Calculated properties

Crystal, Space group, System, measured, Functional, Remark, Result
cubic IrAsTe, "P213, #198", -, -, r2SCAN, -, position of the strongest Raman peak 229 cm⁻¹; strongest Raman peak area as % of total spectral area 50; Raman efficiency (strongest line) 3700 ×10⁻⁹ per cm per sr; total Raman efficiency S_tot 7500 ×10⁻⁹ per cm per sr; average electronic dielectric constant 17.07
trigonal lithium cerium antimonide (Li3CeSb2), "P-3m1, #164", at 600 K, -, r2SCAN, -, cubic force at classical thermal amplitudes (% of harmonic) 28; percentage contribution of four-phonon processes to the scattering of heat-carrying phonons 27; percentage of lattice thermal conductivity from wave-like tunnelling 8
Ba2CuSi2O7, P-421m, -, -, r2SCAN, -, F_vib including zero-point energy at 50 K 73 meV/atom; F_vib including zero-point energy at 100 K 71 meV/atom; F_vib including zero-point energy at 200 K 60 meV/atom; F_vib including zero-point energy at 298 K 41 meV/atom; F_vib including zero-point energy at 600 K -50 meV/atom; F_vib including zero-point energy at 1000 K -225 meV/atom
Cs2MgFe(CN)6, Fm-3m, -, -, r2SCAN, -, per-axis rms displacement of Cs atoms from equilibrium at 0 K 0.058 angstrom; per-axis rms displacement of Mg atoms from equilibrium at 0 K 0.053 angstrom; per-axis rms displacement of Fe atoms from equilibrium at 0 K 0.040 angstrom; per-axis rms displacement of C atoms from equilibrium at 0 K 0.064 angstrom; per-axis rms displacement of N atoms from equilibrium at 0 K 0.078 angstrom
rhombohedral gold chromium fluoride (AuCrF6), "R-3, #148", -, -, r2SCAN+U and HSE06, -, highest polar LO phonon frequency 588 cm⁻¹
orthorhombic CsSmSiS4, "P212121, #19", at 300 K, -, r2SCAN+rVV10, -, phononic part of the thermal conductivity for heat flow along the crystallographic a axis 0.92 W/m·K; phonon thermal conductivity along b 1.6 W/m·K; κph ∥ c 0.54 W/m·K
CaIr(BO3)2, R-3, at 300 K, -, r2SCAN, -, cubic force at classical thermal amplitudes (% of harmonic) 14; percentage contribution of four-phonon processes to the scattering of heat-carrying phonons 4; percentage of lattice thermal conductivity from wave-like tunnelling 2
rhombohedral Ca2TeSe, "R-3m, #166", at 300 K, -, r2SCAN+rVV10, -, median free path of the heat carriers 34 nm; median group velocity of heat-carrying phonons 2.2 km s⁻¹; median lifetime of heat-carrying phonons 16 ps
beta-HgCrO4, -, at 300 K, -, r2SCAN, -, κL ∥ a (within one 100 nm grain) 1.9 W/m·K; κL ∥ b (within one 100 nm grain) 1.0 W/m·K; κL ∥ c (within one 100 nm grain) 1.2 W/m·K
BaSr2PtO6, P21/c, -, -, r2SCAN, has imaginary modes; without LO-TO splitting, maximum zone-center phonon frequency (no LO-TO splitting) 654 cm⁻¹
ScSb3Te6, R-3m, -, -, r2SCAN+rVV10, -, F_vib including zero-point energy at 50 K 17 meV/atom; F_vib including zero-point energy at 100 K 9 meV/atom; F_vib including zero-point energy at 200 K -21 meV/atom; F_vib including zero-point energy at 298 K -63 meV/atom; F_vib including zero-point energy at 600 K -237 meV/atom; F_vib including zero-point energy at 1000 K -528 meV/atom
trigonal Na-Li-Ac-Bi compound NaLi2AcBi2, "P-3m1, #164", -, -, r2SCAN+rVV10, -, F_vib including zero-point energy at 50 K 28 meV/atom; F_vib including zero-point energy at 100 K 22 meV/atom; F_vib including zero-point energy at 200 K -3 meV/atom; F_vib including zero-point energy at 298 K -38 meV/atom; F_vib including zero-point energy at 600 K -188 meV/atom; F_vib including zero-point energy at 1000 K -447 meV/atom
Sr2SnBiP, P21/m, holes, -, HSE06 + spin-orbit coupling, -, Seebeck coefficient S at T = 900 K and doping concentration 1e+18 cm⁻³ -189 uV/K; Seebeck coefficient S at T = 900 K and doping concentration 1e+19 cm⁻³ 135 uV/K; Seebeck coefficient S at T = 900 K and doping concentration 1e+20 cm⁻³ 241 uV/K; Seebeck coefficient S at T = 900 K and doping concentration 1e+21 cm⁻³ 86 uV/K
orthorhombic LaMgB3O7, "Cmme, #67", at 300 K, -, r2SCAN, -, κL ∥ a (within one 100 nm grain) 7.8 W/m·K; κL ∥ b (within one 100 nm grain) 7.4 W/m·K; κL ∥ c (within one 100 nm grain) 5.4 W/m·K
3R-MoSe2, "R3m, #160", -, "MoSe2 (2H, P63/mmc): refractive index = 4.22 (single crystal, in the basal plane, 77 K, long-wavelength limit, n-type), refractive index = 3.26 (at 400 nm, Kramers-Kronig reflectivity)", r2SCAN and r2SCAN+rVV10, -, refractive index n⊥ for polarisation normal to c 4.009; refractive index for light polarized along the c axis 2.621
monoclinic mercury tungsten oxide (Hg2WO4), "C2/c, #15", -, -, r2SCAN+rVV10, -, cell volume per atom 15.9 Å³ per atom
monoclinic SrZrGe2O7, "C2, #5", -, -, r2SCAN, -, clamped-ion dielectric permittivity ε(∞) 3.43; ionic dielectric constant 9.29; index of refraction (n) 1.85; birefringence 0.044; optical reflectivity at photon energies below Eg 0.089; electronic polarisability 16.4 Å³ per formula unit
orthorhombic Li3AlSiO5, "Pna21, #33", -, -, r2SCAN, -, Froehlich coupling parameter of the electron polaron 1.96; polaronic binding energy of a conduction electron 186 meV; polaron effective mass m*p (electron) 0.79 m₀; effective LO phonon energy ħω_LO 92 meV
rhombohedral HgIn4As4Se, "R3m, #160", at 600 K, -, r2SCAN+rVV10, -, v_median of heat carriers along the axis of largest κ 1.4 km s⁻¹; median relaxation time of heat-carrying phonons along the highest-κ direction 5.7 ps
half-Heusler LuNiSb, -, -, -, r2SCAN, without LO-TO splitting, maximum zone-center phonon frequency (no LO-TO splitting) 190 cm⁻¹
monoclinic barium silver telluride (Ba3Ag2Te4), "C2/m, #12", free holes, -, r2SCAN + spin-orbit coupling, -, maximum PF/τ at room temperature with a Seebeck coefficient of at least 100 μV/K in magnitude 6.5 ×10¹⁰ W/(m K² s)
cubic Ta-Mn-Ir-Al compound TaMnIrAl, "F-43m, #216", -, -, r2SCAN, -, per-axis rms displacement of Ta atoms from equilibrium at 298 K 0.049 angstrom; per-axis rms displacement of Mn atoms from equilibrium at 298 K 0.055 angstrom; per-axis rms displacement of Ir atoms from equilibrium at 298 K 0.049 angstrom; per-axis rms displacement of Al atoms from equilibrium at 298 K 0.063 angstrom
AgZnFeF6, P-31c, -, -, r2SCAN+U and HSE06, -, highest polar LO phonon frequency 544 cm⁻¹
Al5P3Se3, Pmm2, -, -, r2SCAN, -, slope of Eg(T) at room temperature -0.49 meV/K; zero-point renormalisation (ZPR) of Eg -112 meV; band gap renormalization at room temperature -213 meV; thermal shift of the energy gap on going from 0 to 300 K -101 meV; average electronic dielectric constant 6.40